Calculated properties

Within r2SCAN meta-GGA, a Ga atom (bonded to 4 O; 3.90 Å from the defect) at an O vacancy holding one H (charge -1; as H on metal; the missing O was bonded to 1 In and 2 Zn; nearest metals In at 1.7 Å, Zn at 1.8 Å, Zn at 1.9 Å, Zn at 2.5 Å and Zn at 3.2 Å) in low-density amorphous InGaZnO<sub>4</sub> (5.24 g/cm³) (remark: not checked against measurements; a learned potential made the glass; metals trap two of the electrons, and in HSE06 such forms are almost never as stable as charge +1; without the cell's charged background, about 0.2 eV higher per unit of positive charge; with the core hole its sign may differ) is found to have an initial-state gallium 1s core-electron binding energy minus its mean value in the film without defects of -0.08 eV and an initial-state Ga 1s core-level binding energy shift relative to the same atom in the defect-free structure of -0.03 eV.